Calculated properties

PBE gives ordered Mg$_{0.25}$Zn$_{0.5}$Cd$_{0.25}$O [Pm] (remark: doubtful: it includes the strain energy of another functional's geometry) a ΔE$_{mix}$ vs. Amm2 MgZn$_{3}$O$_{4}$ and Amm2 MgCd$_{3}$O$_{4}$ of 23.75 meV per atom.